Computed values

Mg8CuGa2 (C2/m, #12)
functional: r²SCAN
volume: 19.7 A^3/atom

SrMg2Pt (Cmcm, #63)
functional: r²SCAN
magnitude of CQ(Mg): 6.79 MHz
position of the highest-frequency peak in the magnesium NQR spectrum: 1.92 MHz

CrCoSi2 (P21, #4)
functional: HSE06
calculated energy gap for one spin direction: 1.59 eV

CsRbPdH2 (R3m, #160)
functional: r2SCAN+rVV10 shifted to the HSE06 gap
long-wavelength limit of the optical refractive index n∞: 1.91
ε∞: 3.63
n(589 nm): 2.08
double refraction at long wavelengths: 0.169
Δn(589 nm): 0.315
Abbe number Vd: 4.7

K2Ta2O3F6 (Pnma, #62)
functional: r2SCAN shifted to the HSE06 gap
long-wavelength limit of the optical refractive index n∞: 1.64
ε∞: 2.69
n(589 nm): 1.66
double refraction at long wavelengths: 0.030
Δn(589 nm): 0.036
Abbe number Vd: 39

Au6Ga2Sb (C2/m, #12)
functional: r²SCAN
Au–Ga nearest-neighbor distance: 2.62 Å
minimum Au–Au interatomic distance: 2.81 Å
Au–Sb nearest-neighbor distance: 2.85 Å

Y2IrO6 (P21/c)
functional: r²SCAN
bulk-to-shear modulus ratio: 1.70
longitudinal wave velocity: 4.28 km s⁻¹
shear sound velocity: 2.46 km s⁻¹
average elastic wave velocity vm: 2.73 km s⁻¹
θ_Debye: 345 K
minimal lattice thermal conductivity (k_min): 0.92 W/m-K

KAcZn2H8 (P-3, #147)
functional: r²SCAN
energy above the convex hull: 36 meV atom⁻¹
cohesive energy per atom: 2.46 eV atom⁻¹
volumetric mass density: 3.73 g/cm^3
heat of formation with spin-orbit effects included: -0.289 eV atom⁻¹